First-principles data

| Crystal | Case | Theory | Remark | Soft phonon frequency for polarization along a [cm⁻¹] | ω_soft (E ∥ b) [cm⁻¹] | c-axis soft-mode frequency [cm⁻¹] | Δε_soft/ε_ion along a | Fraction of the b-axis ionic permittivity due to the soft mode | Relative contribution of the soft mode to the lattice dielectric constant along c |
|---|---|---|---|---|---|---|---|---|---|
| (La, Na) co-doped SrZrO₃ perovskite (1 La and 1 Na on Sr sites per 8 f.u.) | lowest-energy configuration found, zero stress, space group Pm, pseudocubic axes with a ≤ b ≤ c | DFT (LDA) | the same calculation in r2SCAN+rVV10 missed its lab check; the cell is polar, so this may be a frozen ferroelectric's response | 220 | 217 | 79 | 0.36 | 0.10 | 0.12 |
| perovskite SrTiO3 with 4 Ca for Sr and 4 Zr for Ti in 8 formula units | one quasi-random cell, stress-free, space group P1, pseudocubic axes a ≤ b ≤ c | DFT (LDA) | the same calculation in r2SCAN+rVV10 missed its lab check; the perovskite cell's tilts and polarity may come from its cation order; the cell is polar, so this may be a frozen ferroelectric's response; omits the quantum motion that keeps real SrTiO3 non-polar | 76 | 109 | 109 | 0.27 | 0.10 | 0.13 |
| anatase TiO₂ supercell of 16 formula units with 1 Ti replaced by La and 1 Li added interstitially | most stable arrangement identified, P1 cell fully relaxed at 0 GPa, ideal anatase axis convention with a ≤ b | DFT-PBEsol | the same calculation in r2SCAN+rVV10 missed its lab check; the cell is polar, so this may be a frozen ferroelectric's response | 231 | 224 | 297 | 0.37 | 0.43 | 0.19 |
| perovskite BaZrO3 with 1 Sc for Zr and 1 Nb for Zr in 8 formula units | lowest arrangement found, stress-free, space group C2/m, pseudocubic axes a ≤ b ≤ c | DFT-PBEsol | the same calculation in r2SCAN+rVV10 missed its lab check | 107 | 92 | 92 | 0.52 | 0.27 | 0.27 |
| Sc-substituted perovskite CaTiO₃ (1 Sc_Ti + 1 H_i per 8 f.u.) | minimum-energy configuration among those sampled, fully optimized, P1 symmetry, a ≤ b ≤ c in pseudocubic notation | DFT (LDA) | the same calculation in r2SCAN+rVV10 missed its lab check; the cell is polar, so this may be a frozen ferroelectric's response | 70 | 86 | 150 | 0.50 | 0.47 | 0.20 |
| layered perovskite Sr₄Ti₃O₁₀ (Ruddlesden-Popper type) with Ba occupying 2 of the Sr sites in every 2 formula units | lowest-energy ordering found, relaxed to zero stress, SG I4mm, in-plane axes of the ideal Ruddlesden-Popper cell labeled a ≤ b | DFT (LDA) | the same calculation in r2SCAN+rVV10 missed its lab check; functionals disagree on whether it's polar; the cell is polar, so this may be a frozen ferroelectric's response | 64 | 64 | 187 | 0.30 | 0.30 | 0.22 |
| rutile TiO2 with 1 Y for Ti and 1 interstitial Li in 16 formula units | lowest arrangement found, stress-free, space group P1, the ideal rutile cell's axes a ≤ b | r2SCAN+rVV10 | this method missed its lab check; the rutile cell can't hold a distortion that may lower it; undoped rutile TiO2 comes out much too soft | 63 | 107 | 102 | 0.10 | 0.15 | 0.17 |
| rs-BaO (16-f.u. supercell, 2 Ba replaced with Mg) | Cm (No. 8), single SQS cell at zero stress, a ≤ b ≤ c in the pseudocubic setting | DFT (LDA) | the same calculation in r2SCAN+rVV10 missed its lab check; the cell is polar, so this may be a frozen ferroelectric's response | 130 | 130 | 109 | 0.10 | 0.10 | 0.10 |
| defective SrHfO₃ in the perovskite structure with 1 O vacancy and 2 Hf-site Er per 8 f.u. | lowest-energy configuration found, zero stress, space group Pm, pseudocubic axes with a ≤ b ≤ c | DFT-PBEsol | the same calculation in r2SCAN+rVV10 missed its lab check | 64 | 214 | 214 | 0.14 | 0.14 | 0.14 |
| 16-formula-unit anatase TiO₂ cell containing 1 In_Ti and 1 F_O | lowest-energy configuration found, zero stress, space group Pmm2, ideal anatase axes a ≤ b | DFT-PBEsol | the same calculation in r2SCAN+rVV10 missed its lab check; the cell is polar, so this may be a frozen ferroelectric's response | 236 | 33 | 283 | 0.62 | 0.63 | 0.16 |
| (001)-oriented BaTiO₃/BaSnO₃ perovskite superlattice | 1 and 1 cation planes in turn, stress-free, space group Amm2, pseudocubic axes a ≤ b | DFT-PBEsol | the same calculation in r2SCAN+rVV10 missed its lab check | 127 | 127 | 139 | 0.12 | 0.12 | 0.26 |
| 8-formula-unit SrTiO₃ perovskite supercell with 3 Nd substituted for Sr and 3 Al for Ti | space group P1, single quasi-random configuration, relaxed stress-free cell, referred to pseudocubic axes a ≤ b ≤ c | DFT-PBEsol | the same calculation in r2SCAN+rVV10 missed its lab check; the cell is polar, so this may be a frozen ferroelectric's response; omits the quantum motion that keeps real SrTiO3 non-polar | 81 | 52 | 162 | 0.15 | 0.16 | 0.11 |
| (110)-oriented BaTiO₃/BaSnO₃ perovskite superlattice | 3 and 1 cation planes in turn, stress-free, space group Pmm2, pseudocubic axes a ≤ b | r2SCAN+rVV10 | this method missed its lab check; the cell is polar, so this may be a frozen ferroelectric's response | 75 | 75 | 147 | 0.37 | 0.37 | 0.11 |
| layered perovskite Sr₅Ti₄O₁₃ (Ruddlesden-Popper type) with Ca occupying 4 of the Sr sites in every 2 formula units | most stable ordering found, fully relaxed to zero stress, space group C2221, a ≤ b in the undistorted Ruddlesden-Popper cell | r2SCAN+rVV10 | this method missed its lab check | 71 | 71 | 173 | 0.10 | 0.10 | 0.14 |
| 8-formula-unit CaTiO₃ perovskite supercell with 4 Bi substituted for Ca and 4 Sc for Ti | single SQS, fully relaxed, space group Cc, pseudocubic a ≤ b ≤ c | r2SCAN+rVV10 | this method missed its lab check; the perovskite cell's tilts and polarity may come from its cation order; the cell is polar, so this may be a frozen ferroelectric's response | 62 | 62 | 56 | 0.11 | 0.11 | 0.15 |
| (111)-oriented BaTiO₃/BaZrO₃ perovskite superlattice | 3 and 1 cation planes in turn, stress-free, space group Cm, pseudocubic axes a ≤ b ≤ c | r2SCAN+rVV10 | this method missed its lab check; functionals give different space groups; the cell is polar, so this may be a frozen ferroelectric's response | 96 | 96 | 158 | 0.15 | 0.15 | 0.23 |